DFT results

AM05 run on AuRbCs₃I₂Cl [Pm, no. 6] (remark: doubtful: it includes the strain energy of another functional's geometry) finished: alloy formation enthalpy from the P2/m parent compounds Rb₄AuI₂Cl and Cs₄AuI₂Cl = 3.014 meV per atom